formula & system & method & remark & per-cell infrared absorption intensity for light polarized normal to the surface [km/mol] \\
\hline
Q³ α-cristobalite SiO₂(101) surface (4.9 SiOH nm⁻²) & band of the rock of CH2 bonded to C and N (mixed with the rock of CH3 bonded to C; the highest in wavenumber of 3 such; 2 modes per cell) at the reacting site after the step O-H* + Hf(NEt2)4 → O-Hf(NEt2)3* + HNEt2, 1.6 nm² supercell & r2SCAN+rVV10 & not checked against measurements; the product may have lower forms & 11 \\